An O atom (bonded to 2 In and 1 Ga at 1.86 to 2.13 Å) in In-Ga-O in the amorphous phase (In:Ga at. ratio 1:5) (defect-free, quenched sample 8) was studied in HSE06 on r2SCAN geometries (remark: such values missed their lab check; a learned potential made the glass), where its ¹⁷O NMR quadrupolar coupling parameter C_Q equals 5.40 MHz.